With r²SCAN+rVV10, we obtain for aniline adsorbed on α-quartz SiO2(10-10) with 7.6 vicinal silanols per nm² (undissociated, 0.76 molecules/nm²) a shortest H···N hydrogen-bond distance (surface O-H donor) of 1.58 Å, a largest-magnitude change in C-N bond length on adsorption (signed) of 0.034 Å and a largest-magnitude change in N-H bond length on adsorption (signed) of 0.010 Å.